DFT results

Na5LiSe6 in P-62m (at 3 GPa) was studied in PBEsol, where its volumetric change equals -8.957 %. the barium bismuth tantalum oxide Ba2BiTaO6 in P4/mmm, no. 123 (at 2.5 GPa) was studied in r2SCAN, where its volumetric change equals -1.767 %. Within PBE, the tantalum tungsten chromium nitride Ta3W2Cr3N4 in P4mm, no. 99 (at 2 GPa) is found to have a volumetric change of -0.639 %. Within PBEsol, the niobium molybdenum nitride Nb4MoN5 in R-3m, no. 166 (at 10 GPa) is found to have a volumetric change of -2.743 %.